Simulation summary

[RPBE + harmonic transition-state theory on rescaled r2SCAN geometries and vibrations] RuSi (space group Pm-3m), O migration by the interstitial mechanism, under 1 bar each of H2O and H2, as if the solution stayed dilute and no compound formed (remark: not checked against measurements; reaching this path from the most stable site may cost more): log₁₀ of the permeability Φ (atoms m⁻¹ s⁻¹) at 100 °C = -42.4, log₁₀ of the permeability Φ (atoms m⁻¹ s⁻¹) at 400 °C = -14.3, log₁₀ of the permeability Φ (atoms m⁻¹ s⁻¹) at 800 °C = -1.2
[RPBE + harmonic transition-state theory on rescaled r2SCAN geometries and vibrations] cobalt monoaluminide (space group Pm-3m), F hopping between interstitial positions, exposed to HF and H2 at 1 bar each, extrapolated from infinite dilution, ignoring compound formation (remark: not checked against measurements; run without spin, though r2SCAN would give the crystal moments): log₁₀ of the permeability Φ (atoms m⁻¹ s⁻¹) at 100 °C = -40.3, log₁₀ of the permeability Φ (atoms m⁻¹ s⁻¹) at 400 °C = -14.3, log₁₀ of the permeability Φ (atoms m⁻¹ s⁻¹) at 800 °C = -2.2
[PBEsol + harmonic transition-state theory on rescaled r2SCAN geometries and vibrations] NiAl (space group Pm-3m), S migration by the interstitial mechanism, under 1 bar each of H2S and H2, as if the solution stayed dilute and no compound formed (remark: not checked against measurements; the small cell strains the saddle, raising its energy): log₁₀ of the permeability Φ (atoms m⁻¹ s⁻¹) at 100 °C = -38.6, log₁₀ of the permeability Φ (atoms m⁻¹ s⁻¹) at 400 °C = -12.5, log₁₀ of the permeability Φ (atoms m⁻¹ s⁻¹) at 800 °C = -0.3
[r2SCAN + harmonic transition-state theory] aluminium (space group Fm-3m), O hopping between interstitial positions, exposed to H2O and H2 at 1 bar each, extrapolated from infinite dilution, ignoring compound formation (remark: this method missed its lab check on diffusivities; beyond the dilute limit, so only a formal value): log₁₀ of the permeability Φ (atoms m⁻¹ s⁻¹) at 100 °C = 20.7, log₁₀ of the permeability Φ (atoms m⁻¹ s⁻¹) at 400 °C = 20.9, log₁₀ of the permeability Φ (atoms m⁻¹ s⁻¹) at 800 °C = 21.1
[RPBE + harmonic transition-state theory on rescaled r2SCAN geometries and vibrations] niobium trialuminide (space group I4/mmm), F hopping between interstitial positions, direction of highest diffusivity, in the (001) plane, exposed to F2 at 1 bar, treated as a dilute solid solution with no compound precipitation (remark: not checked against measurements; a lower path may have been missed; the barrier differs much at the rougher settings that chose the path; beyond the dilute limit, so only a formal value): log₁₀ of the permeability Φ (atoms m⁻¹ s⁻¹) at 100 °C = 16.3
[RPBE + harmonic transition-state theory on rescaled r2SCAN geometries and vibrations] iridium (space group Fm-3m), Br hopping between interstitial positions, p(Br2) = 1 bar, dilute-solution approximation, compound formation neglected (remark: not checked against measurements; the small cell strains the interstitial, raising its energy; the small cell strains the saddle, raising its energy): log₁₀ of the permeability Φ (atoms m⁻¹ s⁻¹) at 100 °C = -143.7, log₁₀ of the permeability Φ (atoms m⁻¹ s⁻¹) at 400 °C = -71.8, log₁₀ of the permeability Φ (atoms m⁻¹ s⁻¹) at 800 °C = -38.4
[RPBE + harmonic transition-state theory on rescaled r2SCAN geometries and vibrations] rhodium aluminide (space group Pm-3m), F hopping between interstitial positions, exposed to HF and H2 at 1 bar each, extrapolated from infinite dilution, ignoring compound formation (remark: not checked against measurements): log₁₀ of the permeability Φ (atoms m⁻¹ s⁻¹) at 100 °C = -39.8, log₁₀ of the permeability Φ (atoms m⁻¹ s⁻¹) at 400 °C = -14.1, log₁₀ of the permeability Φ (atoms m⁻¹ s⁻¹) at 800 °C = -2.1
[r2SCAN + harmonic transition-state theory on rescaled RPBE geometries and vibrations] Fe (space group Im-3m), N migration by the interstitial mechanism, ferromagnetic, under 1 bar of N2, as if the solution stayed dilute and no compound formed (remark: the same calculation in RPBE missed its lab check on diffusivities; this functional tends to overestimate metals' moments): log₁₀ of the permeability Φ (atoms m⁻¹ s⁻¹) at 800 °C = 15.1